Simulation summary

Compound & System & Theory & Remark & Result \\
\hline
a-HfO$_2$ functionalized with OH at 6.7 groups/nm² & surface O atom (bonded to 3 Hf; 3.8 Å below the adsorbate-free surface's top heavy atom) beside reacted Al(NMe2)3 (turned into C6H19AlN3 (with H from the slab, on Hf and O)), coverage 0.84 × 10¹⁴ cm⁻² & HSE06 ΔSCF on r2SCAN+rVV10 geometries & its lab check passed, but had no case like this; one small patch, and a learned potential made the glass; other products may be lower & binding energy E$_b$ of the oxygen 1s level with respect to the vacuum level of the surface without adsorbates (calibrated to one measured line) 534.34 eV; O 1s core-level shift with respect to the substrate line -0.01 eV \\
α-cristobalite SiO2(101) with 4.9 single silanols per nm² & surface O atom (bonded to H and Si, and to Al of the adsorbate; 0.1 Å below the adsorbate-free surface's top heavy atom) beside the adsorbed product of the step O-AlMe2* + N2O → O-AlMe(OMe)* + N2 (earlier: AlMe3 monomer binds at O-H and loses Me as CH4), coverage 0.61 per nm² & r2SCAN ΔSCF on r2SCAN+rVV10 geometries & its lab check passed, but had no case like this; the product may have lower forms & binding energy E$_b$ of the oxygen 1s level with respect to the vacuum level of the surface without adsorbates (calibrated to one measured line) 540.08 eV; O 1s core-level shift with respect to the substrate line 2.11 eV; initial-state term of ΔE$_B$(O 1s) relative to the substrate line 1.76 eV; final-state (screening) contribution to the O 1s binding energy shift from the substrate line 0.35 eV \\